Relaxed structures from a DFT study of Co substituting for Si at the coincidence interface of C54 TiSi2(001) with two sheets of graphene

They can include metastable forms and reference structures, such as a clean host or a free molecule. Learned potentials proposed many of the starting structures, and made any amorphous part.

A periodic cell (C48CoSi41Ti21, net moment 0.9 μB), relaxed in r2SCAN+rVV10 with the first 33 atoms held:
111
Lattice="7.103 4.1253 0 -7.1453 4.1253 0 0.7723 -0.3913 22.6461" pbc="T T T"
C 6.3 3.184 16.144
C 0.373 1.12 16.191
C 2.747 1.121 16.25
C -0.817 1.809 16.179
C 1.558 1.809 16.234
C 3.932 1.809 16.219
C -0.826 3.184 16.191
C 1.55 3.184 16.238
C 3.924 3.184 16.204
C -2.015 3.872 16.206
C 0.36 3.873 16.208
C 2.735 3.872 16.236
C 5.109 3.873 16.162
C 7.485 3.872 16.178
C -2.023 5.246 16.186
C 0.351 5.247 16.192
C 5.1 5.247 16.18
C -0.837 5.934 16.155
C 1.536 5.935 16.239
C 3.912 5.934 16.238
C 1.527 7.309 16.238
C -3.199 3.184 16.254
C -4.39 3.873 16.267
C 2.726 5.246 16.253
Ti 2.7 6.632 19.547
Si 2.602 1.173 19.602
Ti 0.351 2.51 19.553
Ti 5.094 2.506 19.554
Si -1.908 3.836 19.601
Si 2.838 3.839 19.601
Si 7.571 3.85 19.591
Si 0.211 5.307 19.597
Si 4.976 5.291 19.595
Ti 0.769 0.833 1.184
Si -1.569 2.213 1.192
Si 3.174 2.213 1.186
Si -4.03 3.574 1.184
Si 0.714 3.578 1.188
Si 5.47 3.575 1.191
Ti -1.625 4.957 1.184
Ti 3.124 4.959 1.187
Si 0.779 6.341 1.187
Si -0.454 1.492 3.317
Ti -2.802 2.886 3.302
Ti 1.945 2.905 3.302
Si -5.153 4.288 3.305
Si -0.402 4.296 3.317
Si 4.35 4.289 3.31
Si -2.847 5.623 3.305
Si 1.896 5.628 3.312
Ti -0.447 7.019 3.314
Si 1.911 1.514 5.405
Ti -0.435 2.891 5.429
Ti 4.339 2.889 5.428
Si -2.757 4.276 5.412
Si 4.274 5.614 5.449
Ti 1.92 7.025 5.441
Si 1.962 4.3 5.455
Si 6.714 4.271 5.475
Si -0.456 5.635 5.469
Si 3.079 3.42 7.517
Ti -3.998 4.966 7.512
Si 0.751 2.213 7.556
Si -3.911 2.381 7.558
Si -1.623 3.534 7.593
Ti 5.466 4.908 7.624
Ti 0.767 4.989 7.646
Si -1.675 6.285 7.574
Si 0.778 7.749 7.59
Si 3.027 4.953 9.339
Co -0.518 7.045 9.296
Si 0.65 3.463 9.637
Si 3.182 2.114 9.728
Si -1.581 2.27 9.736
Ti 0.763 0.881 9.769
Si -4.118 3.752 9.753
Ti -1.643 4.926 9.769
Ti 5.015 3.91 10.68
C 6.275 4.509 12.717
C -2.051 6.569 12.726
C -0.855 7.255 12.698
C 0.367 1.074 12.792
C -0.848 4.504 12.788
C -2.044 5.188 12.776
C 5.083 5.201 12.832
C 0.338 6.566 12.825
C 0.351 2.446 12.879
C -2.028 2.451 12.922
C -0.843 3.133 12.87
C 3.904 3.133 12.86
C -5.597 4.507 12.926
C 3.895 4.511 12.9
C 0.341 5.197 12.854
C 2.72 2.443 12.969
C -3.214 3.135 13.027
C 1.533 3.133 12.968
C -3.222 4.506 12.963
C 1.523 4.511 12.978
C -4.413 5.198 12.997
C 2.705 5.2 13.023
C 1.511 7.254 12.971
C 2.699 6.57 13.061
Si 1.551 1.839 21.711
Si -0.86 3.168 21.711
Si 3.889 3.172 21.711
Ti -3.227 4.566 21.664
Ti 1.522 4.569 21.662
Ti 6.272 4.566 21.672
Si -0.843 5.963 21.71
Si 3.908 5.96 21.704
Si 1.489 7.299 21.703

A periodic cell (C48CoSi41Ti21), relaxed in r2SCAN+rVV10 with the first 33 atoms held:
111
Lattice="7.103 4.1253 0 -7.1453 4.1253 0 0.7723 -0.3913 22.6461" pbc="T T T"
C 6.3 3.184 16.144
C 0.373 1.12 16.191
C 2.747 1.121 16.25
C -0.817 1.809 16.179
C 1.558 1.809 16.234
C 3.932 1.809 16.219
C -0.826 3.184 16.191
C 1.55 3.184 16.238
C 3.924 3.184 16.204
C -2.015 3.872 16.206
C 0.36 3.873 16.208
C 2.735 3.872 16.236
C 5.109 3.873 16.162
C 7.485 3.872 16.178
C -2.023 5.246 16.186
C 0.351 5.247 16.192
C 5.1 5.247 16.18
C -0.837 5.934 16.155
C 1.536 5.935 16.239
C 3.912 5.934 16.238
C 1.527 7.309 16.238
C -3.199 3.184 16.254
C -4.39 3.873 16.267
C 2.726 5.246 16.253
Ti 2.7 6.632 19.547
Si 2.602 1.173 19.602
Ti 0.351 2.51 19.553
Ti 5.094 2.506 19.554
Si -1.908 3.836 19.601
Si 2.838 3.839 19.601
Si 7.571 3.85 19.591
Si 0.211 5.307 19.597
Si 4.976 5.291 19.595
Ti 0.766 0.831 1.185
Si -1.579 2.216 1.198
Si 3.174 2.212 1.194
Si -4.034 3.574 1.192
Si 0.716 3.576 1.194
Si 5.468 3.574 1.191
Ti -1.629 4.957 1.191
Ti 3.121 4.958 1.18
Si 0.774 6.341 1.184
Si -0.45 1.501 3.316
Ti -2.805 2.895 3.322
Ti 1.941 2.893 3.319
Si -5.156 4.301 3.312
Si -0.41 4.291 3.319
Si 4.334 4.282 3.3
Si -2.853 5.612 3.319
Si 1.901 5.63 3.295
Ti -0.451 7.018 3.311
Ti -0.438 2.895 5.431
Ti 4.319 2.897 5.411
Si 1.929 4.311 5.428
Si 6.71 4.286 5.44
Si 4.308 5.603 5.436
Ti 1.921 7.018 5.402
Si 1.922 1.509 5.478
Si -2.781 4.285 5.48
Si -0.492 5.63 5.461
Si 3.079 3.574 7.486
Si -6.282 3.691 7.504
Si 3.17 6.363 7.497
Si 0.739 2.289 7.592
Si -1.629 3.495 7.621
Ti 5.53 4.9 7.622
Ti 0.726 5.029 7.612
Si -1.714 6.293 7.554
Ti -4.002 4.96 7.664
Co 3.165 4.942 9.237
Si -0.208 6.863 9.39
Ti 0.881 0.948 9.725
Si -1.976 2.191 9.74
Si 3.31 2.593 9.664
Si -4.407 3.12 9.665
Si 1.015 3.61 9.653
Ti -1.82 4.89 9.729
Ti 5.201 3.904 10.788
C -1.9 5.155 12.656
C -1.907 6.541 12.669
C -0.716 7.226 12.742
C 0.504 1.05 12.796
C 4.043 3.108 12.801
C -3.085 4.474 12.791
C -0.707 4.475 12.769
C 6.415 4.48 12.765
C -4.275 5.171 12.846
C -1.888 2.426 12.902
C 0.49 2.419 12.889
C 2.856 2.415 12.879
C -3.077 3.109 12.939
C -0.704 3.108 12.87
C -5.457 4.48 12.854
C 4.035 4.481 12.929
C 0.479 5.168 12.883
C 5.222 5.172 12.864
C 0.476 6.537 12.853
C 1.652 7.226 12.941
C 1.674 3.104 12.96
C 1.663 4.482 13.009
C 2.845 5.171 13.047
C 2.84 6.544 13.034
Si 1.552 1.839 21.714
Si -0.863 3.169 21.714
Si 3.886 3.168 21.711
Ti -3.228 4.566 21.665
Ti 1.522 4.566 21.665
Ti 6.271 4.567 21.676
Si -0.845 5.961 21.712
Si 3.908 5.963 21.704
Si 1.491 7.3 21.703

A slab (C48CoSi41Ti21, net moment 1.4 μB), relaxed in r2SCAN+rVV10 with the first 33 atoms held:
111
Lattice="7.103 4.1253 0 -7.1453 4.1253 0 0 0 32.85" pbc="T T F"
C 0.373 1.12 9.804
C -0.817 1.809 9.791
C 1.558 1.809 9.846
C -0.826 3.184 9.804
C 1.55 3.184 9.85
C 3.924 3.184 9.816
C -2.015 3.872 9.819
C 0.36 3.873 9.82
C 2.735 3.872 9.849
C 5.109 3.873 9.774
C -2.023 5.246 9.799
C 0.351 5.247 9.805
C 5.1 5.247 9.793
C -3.213 5.934 9.832
C -0.837 5.934 9.768
C -0.845 7.309 9.757
C 0.34 7.997 9.791
C -3.199 3.184 9.867
C -4.39 3.873 9.879
C -4.398 5.246 9.863
C 2.726 5.246 9.866
C 1.536 5.935 9.852
C 3.912 5.934 9.851
C 1.527 7.309 9.851
Ti 0.351 2.51 13.166
Si -1.908 3.836 13.214
Si 2.838 3.839 13.213
Si -4.543 5.298 13.215
Si 0.211 5.307 13.21
Si 4.976 5.291 13.208
Ti -2.051 6.631 13.166
Ti 2.7 6.632 13.16
Si 0.426 7.975 13.204
C 0.28 1.207 6.484
C -2.103 2.582 6.49
C 0.272 2.582 6.488
C 2.647 2.582 6.499
C -3.293 3.27 6.503
C -0.918 3.27 6.484
C 1.457 3.27 6.497
C 3.832 3.27 6.489
C -5.676 4.644 6.496
C -3.301 4.644 6.499
C -0.926 4.644 6.479
C 1.449 4.644 6.495
C 3.823 4.644 6.492
C 6.198 4.644 6.473
C -4.491 5.333 6.502
C -2.116 5.333 6.482
C 0.259 5.333 6.482
C 2.634 5.333 6.502
C 5.008 5.333 6.483
C -2.124 6.707 6.476
C 0.251 6.707 6.478
C 2.625 6.707 6.506
C -0.939 7.395 6.469
C 1.435 7.395 6.495
Si -3.192 1.843 15.316
Si 1.556 1.843 15.325
Si -0.86 3.171 15.324
Si 3.89 3.172 15.321
Ti -3.225 4.569 15.276
Ti 1.525 4.571 15.277
Ti 6.274 4.572 15.284
Si -0.843 5.967 15.32
Si 1.492 7.302 15.316
Si -3.256 3.187 17.446
Ti -5.599 4.57 17.447
Ti -0.85 4.571 17.443
Ti 3.898 4.572 17.437
Si -3.195 5.952 17.448
Si 1.554 5.952 17.444
Si -0.898 7.315 17.444
Si -0.797 1.826 17.451
Si 1.495 3.192 17.453
Si 0.327 1.114 19.574
Ti -2.022 2.514 19.565
Ti 2.724 2.506 19.57
Si -4.375 3.903 19.576
Si 0.373 3.907 19.572
Si 5.118 3.899 19.551
Si -2.073 5.229 19.571
Si 2.686 5.25 19.567
Ti 0.327 6.632 19.56
Ti 0.363 2.511 21.695
Si -6.721 3.891 21.699
Si -2.003 3.9 21.724
Si 2.732 3.914 21.682
Si -4.446 5.231 21.723
Si 5.073 5.225 21.661
Si 0.271 5.255 21.706
Ti -2.04 6.637 21.67
Ti 2.678 6.636 21.7
Si -3.143 1.849 23.754
Si 3.896 3.158 23.805
Ti 6.29 4.543 23.776
Ti 1.506 4.578 23.805
Si -0.891 5.94 23.846
Si 1.599 1.887 23.851
Si -0.838 3.113 23.869
Ti -3.233 4.539 23.889
Si 1.479 7.301 23.947
Co 3.888 4.613 25.527
Si -0.976 1.673 26.021
Si -3.165 2.886 25.961
Si 1.845 3.272 25.99
Ti -0.727 4.419 25.992
Ti -5.188 4.675 25.999
Si -2.942 6.301 26.029
Ti -0.466 7.246 26.015
Si 1.77 5.814 26.206

A slab (C48CoSi41Ti21), relaxed in r2SCAN+rVV10 with the first 33 atoms held:
111
Lattice="7.103 4.1253 0 -7.1453 4.1253 0 0 0 32.85" pbc="T T F"
C 0.373 1.12 9.804
C -0.817 1.809 9.791
C 1.558 1.809 9.846
C -0.826 3.184 9.804
C 1.55 3.184 9.85
C 3.924 3.184 9.816
C -2.015 3.872 9.819
C 0.36 3.873 9.82
C 2.735 3.872 9.849
C 5.109 3.873 9.774
C -2.023 5.246 9.799
C 0.351 5.247 9.805
C 5.1 5.247 9.793
C -3.213 5.934 9.832
C -0.837 5.934 9.768
C -0.845 7.309 9.757
C 0.34 7.997 9.791
C -3.199 3.184 9.867
C -4.39 3.873 9.879
C -4.398 5.246 9.863
C 2.726 5.246 9.866
C 1.536 5.935 9.852
C 3.912 5.934 9.851
C 1.527 7.309 9.851
Ti 0.351 2.51 13.166
Si -1.908 3.836 13.214
Si 2.838 3.839 13.213
Si -4.543 5.298 13.215
Si 0.211 5.307 13.21
Si 4.976 5.291 13.208
Ti -2.051 6.631 13.166
Ti 2.7 6.632 13.16
Si 0.426 7.975 13.204
C 0.326 1.144 6.487
C -2.057 2.518 6.491
C 0.318 2.518 6.491
C 2.693 2.518 6.503
C -3.246 3.207 6.506
C -0.872 3.207 6.486
C 1.503 3.206 6.501
C 3.878 3.206 6.491
C -5.63 4.581 6.501
C -3.255 4.581 6.502
C -0.88 4.581 6.482
C 1.495 4.581 6.5
C 3.869 4.581 6.494
C 6.244 4.581 6.474
C -4.444 5.269 6.507
C -2.07 5.269 6.485
C 0.305 5.269 6.486
C 2.68 5.269 6.506
C 5.055 5.269 6.483
C -2.078 6.643 6.478
C 0.297 6.643 6.482
C 2.671 6.643 6.51
C -0.893 7.332 6.471
C 1.482 7.332 6.5
Si 1.554 1.843 15.324
Si -0.861 3.17 15.324
Si 3.891 3.172 15.321
Ti -3.225 4.569 15.273
Ti 1.524 4.57 15.28
Ti 6.274 4.57 15.288
Si -0.843 5.966 15.322
Si 3.91 5.966 15.315
Si 1.492 7.301 15.315
Si -3.26 3.183 17.442
Ti -5.602 4.57 17.441
Ti -0.851 4.569 17.445
Ti 3.899 4.569 17.434
Si -3.197 5.952 17.446
Si 1.552 5.957 17.445
Si -0.803 1.827 17.454
Si 1.497 3.189 17.456
Si -0.898 7.309 17.451
Si 2.682 5.235 19.548
Si 0.327 1.115 19.568
Ti -2.032 2.515 19.571
Ti 2.724 2.504 19.578
Si -4.375 3.914 19.558
Si 0.364 3.9 19.578
Si 5.115 3.902 19.554
Si -2.079 5.228 19.565
Ti 0.327 6.625 19.576
Ti 2.681 6.633 21.64
Ti 0.342 2.504 21.692
Si -2.017 3.926 21.738
Si 2.715 3.916 21.7
Si -4.432 5.233 21.739
Si 0.298 5.231 21.734
Si 5.057 5.228 21.673
Ti -2.035 6.627 21.659
Si 0.354 8.016 21.693
Si -3.176 1.968 23.719
Si 3.941 3.214 23.745
Si 1.523 1.816 23.812
Si -0.877 3.113 23.838
Si -5.554 3.221 23.784
Ti 6.286 4.545 23.827
Ti 1.531 4.561 23.895
Si -0.878 5.923 23.894
Ti -3.229 4.643 23.981
Co 3.91 4.718 25.423
Si 2.659 2.799 25.788
Si 0.857 6.223 25.812
Ti -5.768 4.6 25.94
Si -3.564 2.826 25.988
Ti -0.904 4.297 25.969
Si -1.182 1.627 26.125
Ti -1.734 7.099 26.053
Si -3.265 5.04 26.744

A slab (C48Si42Ti21), relaxed in r2SCAN+rVV10 with the first 33 atoms held:
111
Lattice="7.103 4.1253 0 -7.1453 4.1253 0 0 0 32.85" pbc="T T F"
C 0.373 1.12 9.804
C -0.817 1.809 9.791
C 1.558 1.809 9.846
C -0.826 3.184 9.804
C 1.55 3.184 9.85
C 3.924 3.184 9.816
C -2.015 3.872 9.819
C 0.36 3.873 9.82
C 2.735 3.872 9.849
C 5.109 3.873 9.774
C -2.023 5.246 9.799
C 0.351 5.247 9.805
C 5.1 5.247 9.793
C -3.213 5.934 9.832
C -0.837 5.934 9.768
C -0.845 7.309 9.757
C 0.34 7.997 9.791
C -3.199 3.184 9.867
C -4.39 3.873 9.879
C -4.398 5.246 9.863
C 2.726 5.246 9.866
C 1.536 5.935 9.852
C 3.912 5.934 9.851
C 1.527 7.309 9.851
Ti 0.351 2.51 13.166
Si -1.908 3.836 13.214
Si 2.838 3.839 13.213
Si -4.543 5.298 13.215
Si 0.211 5.307 13.21
Si 4.976 5.291 13.208
Ti -2.051 6.631 13.166
Ti 2.7 6.632 13.16
Si 0.426 7.975 13.204
C -0.816 0.471 6.473
C -2.006 1.159 6.482
C 0.369 1.159 6.486
C -4.389 2.534 6.508
C -2.014 2.534 6.489
C 0.36 2.534 6.49
C 2.735 2.534 6.501
C -5.579 3.222 6.499
C -3.204 3.222 6.504
C -0.829 3.222 6.485
C 1.545 3.222 6.5
C 3.92 3.222 6.489
C -5.587 4.596 6.499
C -3.212 4.596 6.5
C -0.838 4.596 6.481
C 1.537 4.596 6.499
C 3.912 4.596 6.492
C -4.402 5.285 6.505
C -2.027 5.285 6.483
C 0.347 5.285 6.485
C 2.722 5.285 6.504
C -2.035 6.659 6.476
C 0.339 6.659 6.481
C -0.85 7.347 6.47
Si 1.555 1.844 15.323
Si -0.862 3.17 15.324
Si 3.891 3.173 15.321
Ti -3.226 4.569 15.272
Ti 1.523 4.57 15.281
Ti 6.274 4.57 15.289
Si -0.845 5.964 15.322
Si 3.911 5.966 15.314
Si 1.493 7.302 15.314
Si -3.262 3.186 17.439
Ti -5.603 4.574 17.441
Ti -0.849 4.566 17.444
Ti 3.899 4.571 17.434
Si -3.196 5.954 17.442
Si 1.549 5.958 17.448
Si -0.801 1.828 17.454
Si 1.496 3.188 17.457
Si -0.893 7.307 17.451
Si 5.119 3.897 19.544
Si 2.676 5.238 19.545
Si 0.325 1.116 19.575
Ti -2.037 2.517 19.563
Ti 2.727 2.504 19.577
Si -4.374 3.92 19.558
Si 0.366 3.894 19.583
Si -2.084 5.22 19.556
Ti 0.326 6.622 19.585
Ti -2.021 6.614 21.64
Ti 2.674 6.637 21.644
Ti 0.331 2.503 21.71
Si -2.002 3.928 21.729
Si 2.71 3.924 21.698
Si -4.432 5.241 21.737
Si 5.04 5.225 21.662
Si 0.351 8.022 21.703
Si 0.301 5.22 21.752
Si -3.13 2.048 23.672
Si 4.001 3.223 23.695
Si 1.45 1.777 23.813
Si -5.537 3.215 23.803
Ti 6.244 4.588 23.832
Si -0.834 3.157 23.885
Ti 1.56 4.573 23.926
Si -0.846 5.971 23.884
Ti -3.203 4.686 23.995
Si 2.71 2.706 25.607
Si 3.731 4.903 25.626
Si 0.849 6.253 25.832
Si -0.703 1.826 26.014
Ti -0.937 4.422 26
Ti -5.622 4.56 25.976
Ti -1.714 7.174 26.022
Si -3.317 3.13 26.064
Si -3.229 5.277 26.914

A slab (C48CoSi41Ti21, net moment 0.9 μB), relaxed in r2SCAN+rVV10 with the first 33 atoms held:
111
Lattice="7.103 4.1253 0 -7.1453 4.1253 0 0 0 32.85" pbc="T T F"
C 0.373 1.12 9.804
C -0.817 1.809 9.791
C 1.558 1.809 9.846
C -0.826 3.184 9.804
C 1.55 3.184 9.85
C 3.924 3.184 9.816
C -2.015 3.872 9.819
C 0.36 3.873 9.82
C 2.735 3.872 9.849
C 5.109 3.873 9.774
C -2.023 5.246 9.799
C 0.351 5.247 9.805
C 5.1 5.247 9.793
C -3.213 5.934 9.832
C -0.837 5.934 9.768
C -0.845 7.309 9.757
C 0.34 7.997 9.791
C -3.199 3.184 9.867
C -4.39 3.873 9.879
C -4.398 5.246 9.863
C 2.726 5.246 9.866
C 1.536 5.935 9.852
C 3.912 5.934 9.851
C 1.527 7.309 9.851
Ti 0.351 2.51 13.166
Si -1.908 3.836 13.214
Si 2.838 3.839 13.213
Si -4.543 5.298 13.215
Si 0.211 5.307 13.21
Si 4.976 5.291 13.208
Ti -2.051 6.631 13.166
Ti 2.7 6.632 13.16
Si 0.426 7.975 13.204
C -0.78 1.743 6.478
C 1.595 1.743 6.497
C -1.969 2.432 6.486
C 0.405 2.432 6.487
C 2.78 2.432 6.499
C -4.352 3.806 6.506
C -1.978 3.806 6.487
C 0.397 3.806 6.487
C 2.772 3.806 6.497
C 5.146 3.806 6.473
C -5.542 4.494 6.497
C -3.167 4.494 6.498
C -0.793 4.494 6.479
C 1.582 4.494 6.496
C 3.957 4.494 6.488
C 6.332 4.494 6.471
C -3.176 5.868 6.492
C -0.801 5.868 6.472
C 1.574 5.868 6.497
C 3.949 5.868 6.496
C -1.99 6.557 6.474
C 0.384 6.557 6.48
C 2.759 6.557 6.505
C 0.376 7.931 6.48
Si 1.555 1.843 15.323
Si -0.861 3.171 15.323
Si 3.891 3.174 15.321
Ti -3.226 4.569 15.273
Ti 1.524 4.571 15.278
Ti 6.274 4.57 15.287
Si -0.843 5.965 15.322
Si 3.911 5.967 15.316
Si 1.493 7.302 15.315
Si -3.263 3.186 17.443
Ti -5.601 4.573 17.441
Ti -0.851 4.568 17.444
Ti 3.9 4.569 17.437
Si -3.195 5.953 17.444
Si 1.553 5.957 17.446
Si -0.801 1.827 17.453
Si 1.496 3.191 17.453
Si -0.894 7.309 17.451
Si 2.675 5.234 19.549
Si 0.325 1.117 19.57
Ti -2.033 2.513 19.563
Ti 2.722 2.504 19.571
Si -4.374 3.923 19.566
Si 0.368 3.899 19.576
Si 5.124 3.897 19.554
Si -2.081 5.228 19.564
Ti 0.33 6.626 19.578
Ti 2.687 6.633 21.641
Ti 0.347 2.508 21.702
Si -2.01 3.914 21.721
Si 2.731 3.906 21.707
Si 0.306 5.231 21.73
Si 5.043 5.226 21.677
Ti -2.037 6.617 21.668
Si 0.343 8.02 21.699
Si -4.448 5.256 21.754
Si -3.148 1.989 23.703
Si 3.964 3.215 23.765
Si -5.515 3.287 23.767
Ti 6.263 4.567 23.836
Si 1.469 1.863 23.876
Si -0.863 3.136 23.857
Ti 1.555 4.572 23.886
Si -0.844 5.958 23.874
Ti -3.195 4.646 23.966
Co 2.745 2.703 25.549
Si 3.596 4.84 25.658
Si 0.858 6.292 25.756
Si -0.575 1.883 25.98
Ti -0.874 4.422 25.982
Ti -5.546 4.575 25.98
Ti -1.682 7.222 26.03
Si -3.243 3.102 26.096
Si -3.17 5.327 26.741

A slab (C48Si42Ti21), relaxed in r2SCAN+rVV10 with the first 33 atoms held:
111
Lattice="7.103 4.1253 0 -7.1453 4.1253 0 0 0 32.85" pbc="T T F"
C 0.373 1.12 9.804
C -0.817 1.809 9.791
C 1.558 1.809 9.846
C -0.826 3.184 9.804
C 1.55 3.184 9.85
C 3.924 3.184 9.816
C -2.015 3.872 9.819
C 0.36 3.873 9.82
C 2.735 3.872 9.849
C 5.109 3.873 9.774
C -2.023 5.246 9.799
C 0.351 5.247 9.805
C 5.1 5.247 9.793
C -3.213 5.934 9.832
C -0.837 5.934 9.768
C -0.845 7.309 9.757
C 0.34 7.997 9.791
C -3.199 3.184 9.867
C -4.39 3.873 9.879
C -4.398 5.246 9.863
C 2.726 5.246 9.866
C 1.536 5.935 9.852
C 3.912 5.934 9.851
C 1.527 7.309 9.851
Ti 0.351 2.51 13.166
Si -1.908 3.836 13.214
Si 2.838 3.839 13.213
Si -4.543 5.298 13.215
Si 0.211 5.307 13.21
Si 4.976 5.291 13.208
Ti -2.051 6.631 13.166
Ti 2.7 6.632 13.16
Si 0.426 7.975 13.204
C -0.752 1.796 6.481
C 1.623 1.796 6.5
C -1.942 2.484 6.488
C 0.433 2.484 6.49
C 2.808 2.484 6.501
C -4.325 3.858 6.509
C -1.95 3.858 6.489
C 0.425 3.858 6.489
C 2.799 3.858 6.5
C 5.174 3.858 6.475
C -5.514 4.547 6.5
C -3.14 4.547 6.5
C -0.765 4.547 6.481
C 1.61 4.547 6.499
C 3.985 4.547 6.491
C 6.359 4.547 6.473
C -3.148 5.921 6.493
C -0.773 5.921 6.474
C 1.601 5.921 6.499
C 3.976 5.921 6.498
C -1.963 6.609 6.476
C 0.412 6.609 6.482
C 2.787 6.61 6.508
C 0.404 7.984 6.482
Si 1.554 1.842 15.324
Si -0.864 3.167 15.324
Si 3.889 3.17 15.32
Ti -3.227 4.566 15.272
Ti 1.522 4.567 15.282
Ti 6.273 4.567 15.289
Si -0.846 5.962 15.322
Si 3.909 5.964 15.314
Si 1.492 7.3 15.314
Si -3.263 3.182 17.439
Ti -5.604 4.57 17.441
Ti -0.849 4.563 17.444
Ti 3.898 4.568 17.434
Si -3.197 5.951 17.442
Si 1.548 5.955 17.448
Si -0.802 1.825 17.454
Si 1.496 3.185 17.457
Si -0.894 7.304 17.451
Si 5.117 3.892 19.544
Si 2.674 5.233 19.545
Si 0.324 1.111 19.575
Ti -2.038 2.513 19.563
Ti 2.725 2.5 19.577
Si -4.375 3.916 19.558
Si 0.364 3.889 19.583
Si -2.085 5.216 19.556
Ti 0.324 6.617 19.585
Ti -2.022 6.609 21.64
Ti 2.673 6.632 21.644
Ti 0.329 2.498 21.711
Si -2.003 3.923 21.729
Si 2.708 3.919 21.698
Si -4.433 5.236 21.737
Si 5.039 5.22 21.662
Si 0.349 8.017 21.703
Si 0.299 5.215 21.752
Si -3.132 2.042 23.672
Si 3.999 3.216 23.695
Si 1.448 1.77 23.813
Si -5.538 3.209 23.804
Ti 6.242 4.582 23.832
Si -0.835 3.151 23.886
Ti 1.559 4.567 23.926
Si -0.848 5.964 23.885
Ti -3.205 4.679 23.996
Si 2.708 2.7 25.608
Si 3.731 4.896 25.625
Si 0.847 6.247 25.832
Si -0.706 1.819 26.015
Ti -0.939 4.415 26.001
Ti -5.624 4.553 25.977
Ti -1.716 7.167 26.022
Si -3.319 3.123 26.064
Si -3.231 5.27 26.915
